We ran GGA-PBEsol on hexagonal Y2O3 in P-3m1 ([11-20]–[0001] shear strain: +4.5%) and found that its energy relative to the unstrained structure is 7.338 meV/atom and its shear stress σ_s is 3.929 GPa.
We ran CHGNet 0.3.0 (machine-learned potential) on SnGe3Si2N8 in Pm (+0.8% biaxial strain in the (001) plane) and found that its energy relative to the unstrained structure is 1.090 meV/atom and its average in-plane normal stress (+ tensile, − compressive) is 1.648 GPa.
When TaNbMo2P4 in P3m1 (+3.6% shear strain between [1-100] and [0001]) is calculated with SevenNet-l3i5 (machine-learned potential), the energy relative to the unstrained structure is 8.748 meV/atom and the shear stress σ_s is 5.046 GPa.
When BaSrHf2O6 in P4/mmm (+1.6% biaxial strain in the (110) plane) is calculated with GGA-PBEsol, the energy relative to the unstrained structure is 5.921 meV/atom and the average in-plane normal stress (+ tensile, − compressive) is 5.472 GPa.